First-principles data

[r2SCAN with HSE06's shift] a-Sb₉Se₉₁: calculated Tauc bandgap Eg = 1.520 eV, refractive index at a wavelength of 1550 nm = 2.653
[r2SCAN shifted to the HSE06 gap] rhombohedral F₁₂Hg₃LiRb₂ (space group R-3): refractive index for 589 nm light polarised normal to the c axis = 1.78, refractive index along the c axis at 589 nm = 1.88
[r2SCAN+rVV10 with HSE06 band edges] Bi₂Te₃(0001) [R-3m] on a KBiS₂(10-11) [R-3m] substrate: valence band lineup (film measured from the substrate) = -0.14 eV, conduction band lineup (film measured from the substrate) = -1.60 eV
[hybrid DFT (HSE06)] BaCoF4 (space group I4/mcm): calculated Eg (direct) = 4.79 eV
[DFT (r2SCAN)] triclinic Ga₃Mo₄S₂₄V₈ (space group P1): mean-field estimate of the ordering temperature = 789 K, Curie-Weiss temperature θCW = 365 K
[r2SCAN+SOC] tetragonal AlFe₆V (space group P4/mmm): MCA constant = 0.43 MJ/m³, E_MAE = 0.037 meV per magnetic atom, μ₀H_K = 0.70 T, hardness parameter κ = 0.48, theoretical limit of the magnetic energy product (BH)_max = 473 kJ/m³
[r2SCAN+rVV10] orthorhombic NpS₄Sr₂ (space group Pbam): net magnetization = 0.00 μ_B/atom
[DFT (r2SCAN)] Fe2Pd8Pt (space group Immm): EFG asymmetry (Fe) = 0.16, EFG Vzz (Pt) = -6.17 ×10²¹ V/m², EFG asymmetry (Pt) = 0.05